F5ORb3Ti [#107] by DFT-r2SCAN -> energy separation between the two highest valence bands 0.00 eV
LiSr2C3H [P4/mbm] by DFT-r2SCAN -> energy separation between the two highest valence bands 1.17 eV
GeSe3Sr [#14] by r2SCAN+rVV10 -> energy separation between the two highest valence bands 0.14 eV
AcH3O3 [#176] by DFT-r2SCAN -> energy separation between the two highest valence bands 0.47 eV